With r2SCAN meta-GGA, we obtain for Mg4AuSn2 (Cmmm) an absorption of a small sphere in water (400 to 700 nm) of 11 μm²/μm³ and an absorption of a small sphere in water (700 to 1350 nm) of 5.4 μm²/μm³. Calculations on Cu4Au4Sn (I4/m) with r2SCAN meta-GGA yield an absorption of a small sphere in water (400 to 700 nm) of 20 μm²/μm³ and an absorption of a small sphere in water (700 to 1350 nm) of 2.5 μm²/μm³.